Computed values

At the DFT (r2SCAN) level, Zr4ZnC2Sb (P-6m2) shows a Sb 5s electron count per atom (filled states) of 1.6, a normalized first moment of the occupied Sb 5s projected density of states about E_F of -10.08 eV, a Sb 5p electron count per atom (filled states) of 3.5 and a normalized first moment of the occupied Sb 5p projected density of states about E_F of -3.68 eV.
According to DFT (r2SCAN), Ba2MgAg4In3 (P-4m2) has a Ba 5p electron count per atom (filled states) of 6.0, a normalized first moment of the occupied Ba 5p projected density of states about E_F of -13.87 eV, an Ag 4d electron count per atom (filled states) of 9.8, a normalized first moment of the occupied Ag 4d projected density of states about E_F of -5.00 eV, an In 5s electron count per atom (filled states) of 1.6 and a normalized first moment of the occupied In 5s projected density of states about E_F of -5.40 eV.
At the DFT (r2SCAN) level, BaSrBiNbO6 (P222) shows a Ba 5p electron count per atom (filled states) of 5.9, an occupied Ba 5p band center relative to the valence band maximum of -11.98 eV, a Bi 6s electron count per atom (filled states) of 1.7, an occupied Bi 6s band center relative to the valence band maximum of -8.40 eV, a Bi 6p electron count per atom (filled states) of 1.3 and an occupied Bi 6p band center relative to the valence band maximum of -4.59 eV.
According to DFT (r2SCAN), LaAu4Sb (F-43m) has a Sb 5s electron count per atom (filled states) of 1.8, a normalized first moment of the occupied Sb 5s projected density of states about E_F of -8.99 eV, a Sb 5p electron count per atom (filled states) of 3.6 and a normalized first moment of the occupied Sb 5p projected density of states about E_F of -2.73 eV.
At the DFT (r2SCAN) level, YMg2Ag4Zn (R-3m) shows an Y 4d electron count per atom (filled states) of 2.3, a normalized first moment of the occupied Y 4d projected density of states about E_F of -1.79 eV, an Ag 4d electron count per atom (filled states) of 9.8, a normalized first moment of the occupied Ag 4d projected density of states about E_F of -5.28 eV, a Zn 3d electron count per atom (filled states) of 10 and a normalized first moment of the occupied Zn 3d projected density of states about E_F of -7.62 eV.
At the DFT (r2SCAN) level, Zr6CoPd (I4/mmm) shows a Zr 4d electron count per atom (filled states) of 3.1, a normalized first moment of the occupied Zr 4d projected density of states about E_F of -1.51 eV, a Co 3d electron count per atom (filled states) of 7.8, a normalized first moment of the occupied Co 3d projected density of states about E_F of -2.24 eV, a Pd 4d electron count per atom (filled states) of 9.2 and a normalized first moment of the occupied Pd 4d projected density of states about E_F of -3.95 eV.
According to r2SCAN+rVV10, C19H14Cl2O2 (P-1) has a C 2p electron count per atom (filled states) of 2.7, an occupied C 2p band center relative to the valence band maximum of -4.88 eV, a H 1s electron count per atom (filled states) of 0.7, an occupied H 1s band center relative to the valence band maximum of -6.17 eV, an O 2p electron count per atom (filled states) of 4.2 and an occupied O 2p band center relative to the valence band maximum of -4.91 eV.
At the r2SCAN+rVV10 level, TlYSiS4 (P21/m) shows a Tl 6s electron count per atom (filled states) of 1.9, an occupied Tl 6s band center relative to the valence band maximum of -3.67 eV, a Tl 6p electron count per atom (filled states) of 0.8, an Y 4d electron count per atom (filled states) of 1.7, a Si 3p electron count per atom (filled states) of 2.2 and a S 3p electron count per atom (filled states) of 4.7.
According to DFT (r2SCAN), Na2Pr4O2Cl9 (P21/m) has a Pr 5d electron count per atom (filled states) of 1.4, an occupied Pr 5d band center relative to the valence band maximum of -5.82 eV, an O 2p electron count per atom (filled states) of 4.8, an occupied O 2p band center relative to the valence band maximum of -5.72 eV, a Cl 3p electron count per atom (filled states) of 5.5 and an occupied Cl 3p band center relative to the valence band maximum of -5.81 eV.
At the DFT (r2SCAN) level, Na5UO2(HSO4)(SO4)3·H2O (P-1) shows a U 6d electron count per atom (filled states) of 1.7, an occupied U 6d band center relative to the valence band maximum of -4.04 eV, a U 5f electron count per atom (filled states) of 2.6, an occupied U 5f band center relative to the valence band maximum of -2.07 eV, a H 1s electron count per atom (filled states) of 0.4 and an occupied H 1s band center relative to the valence band maximum of -7.50 eV.
At the DFT (r2SCAN) level, Mn13Ge2 (P-1) shows a Mn 3d electron count per atom (filled states) of 5.6, a normalized first moment of the occupied Mn 3d projected density of states about E_F of -3.51 eV, a Ge 4s electron count per atom (filled states) of 1.6, a normalized first moment of the occupied Ge 4s projected density of states about E_F of -9.29 eV, a Ge 4p electron count per atom (filled states) of 3.6 and a normalized first moment of the occupied Ge 4p projected density of states about E_F of -3.84 eV.
At the DFT (r2SCAN) level, Ba2PdSn2 (C2/m) shows a Sn 5p electron count per atom (filled states) of 3.4 and a normalized first moment of the occupied Sn 5p projected density of states about E_F of -1.75 eV.
According to DFT (r2SCAN), Sc6SbAs2Se3 (C2/m) has an As 4s electron count per atom (filled states) of 1.6, a normalized first moment of the occupied As 4s projected density of states about E_F of -11.69 eV, an As 4p electron count per atom (filled states) of 4.1, a normalized first moment of the occupied As 4p projected density of states about E_F of -3.53 eV, a Se 4p electron count per atom (filled states) of 4.8 and a normalized first moment of the occupied Se 4p projected density of states about E_F of -4.91 eV.
According to DFT (r2SCAN), GdPu2H8 (Immm) has a Pu 5f electron count per atom (filled states) of 5.5, a normalized first moment of the occupied Pu 5f projected density of states about E_F of -1.24 eV, a H 1s electron count per atom (filled states) of 1.0 and a normalized first moment of the occupied H 1s projected density of states about E_F of -5.01 eV.
At the DFT (r2SCAN) level, Ga2Se2S (Cc) shows a Ga 4s electron count per atom (filled states) of 1.0, an occupied Ga 4s band center relative to the valence band maximum of -7.68 eV, a Ga 4p electron count per atom (filled states) of 1.7, a Se 4p electron count per atom (filled states) of 4.4, an occupied Se 4p band center relative to the valence band maximum of -2.71 eV and a S 3p electron count per atom (filled states) of 4.5.
According to r2SCAN+rVV10, C16H14ClNO3S (P1) has a N 2p electron count per atom (filled states) of 3.6, an occupied N 2p band center relative to the valence band maximum of -3.95 eV, a S 3p electron count per atom (filled states) of 3.8, an occupied S 3p band center relative to the valence band maximum of -3.73 eV, a Cl 3p electron count per atom (filled states) of 5.1 and an occupied Cl 3p band center relative to the valence band maximum of -3.62 eV.
At the DFT (r2SCAN) level, Y5Au (C2/m) shows an Y 4d electron count per atom (filled states) of 2.1, a normalized first moment of the occupied Y 4d projected density of states about E_F of -1.08 eV, an Au 5d electron count per atom (filled states) of 9.5 and a normalized first moment of the occupied Au 5d projected density of states about E_F of -5.07 eV.
At the DFT (r2SCAN) level, SrCu2O3 (Cmmm) shows a Cu 3d electron count per atom (filled states) of 9.2, an occupied Cu 3d band center relative to the valence band maximum of -2.62 eV, an O 2p electron count per atom (filled states) of 5.2 and an occupied O 2p band center relative to the valence band maximum of -3.28 eV.
At the DFT (r2SCAN) level, NiHf2S4 (Cm) shows a Ni 3d electron count per atom (filled states) of 8.9, an occupied Ni 3d band center relative to the valence band maximum of -1.84 eV, a Hf 5d electron count per atom (filled states) of 2.8, a S 3p electron count per atom (filled states) of 4.6 and an occupied S 3p band center relative to the valence band maximum of -4.43 eV.
At the DFT (r2SCAN) level, Y3Zn3Ga8 (Immm) shows an Y 4d electron count per atom (filled states) of 2.4, a normalized first moment of the occupied Y 4d projected density of states about E_F of -2.56 eV, a Zn 3d electron count per atom (filled states) of 9.9, a normalized first moment of the occupied Zn 3d projected density of states about E_F of -7.85 eV, a Ga 4s electron count per atom (filled states) of 1.1 and a normalized first moment of the occupied Ga 4s projected density of states about E_F of -7.15 eV.
At the DFT (r2SCAN) level, AgPtAsO6 (P-31c) shows an Ag 4d electron count per atom (filled states) of 9.3, a normalized first moment of the occupied Ag 4d projected density of states about E_F of -3.17 eV, a Pt 5d electron count per atom (filled states) of 7.4, a normalized first moment of the occupied Pt 5d projected density of states about E_F of -4.41 eV, an As 4s electron count per atom (filled states) of 0.7 and a normalized first moment of the occupied As 4s projected density of states about E_F of -9.83 eV.
At the DFT (r2SCAN) level, SrNiPdGa (R3m) shows a Ni 3d electron count per atom (filled states) of 9.0, a normalized first moment of the occupied Ni 3d projected density of states about E_F of -1.48 eV, a Pd 4d electron count per atom (filled states) of 9.4, a normalized first moment of the occupied Pd 4d projected density of states about E_F of -3.42 eV, a Ga 4s electron count per atom (filled states) of 1.4 and a normalized first moment of the occupied Ga 4s projected density of states about E_F of -6.79 eV.
At the DFT (r2SCAN) level, Gd2Ru2Ir3B4 (Fmmm) shows an Ir 5d electron count per atom (filled states) of 7.8, a normalized first moment of the occupied Ir 5d projected density of states about E_F of -3.78 eV, a B 2p electron count per atom (filled states) of 2.4 and a normalized first moment of the occupied B 2p projected density of states about E_F of -4.23 eV.
According to r2SCAN+U, CrSbF4 (Pmn21) has a F 2p electron count per atom (filled states) of 5.6 and an occupied F 2p band center relative to the valence band maximum of -5.97 eV.